Computed values

Formula & Case & Theory & Remark & Zinc-67 quadrupolar coupling C_Q [MHz] & η (EFG) \\
\hline
low-density a-InGaZnO₄ (ρ = 5.24 g/cm³) & Zn atom (bonded to 4 O; 3.75 Å from the defect) at an O vacancy holding one H (charge -1; as H on metal; the missing O was bonded to 2 In and 1 Ga; nearest metals Ga at 1.8 Å, In at 2.2 Å, In at 2.5 Å, Ga at 3.2 Å and In at 3.5 Å) & DFT (r2SCAN) & such values missed their lab check; a learned potential made the glass; metals trap two of the electrons, and in HSE06 such forms are almost never as stable as charge +1; includes a lasting rearrangement of the glass & 26.3 & 0.34 \\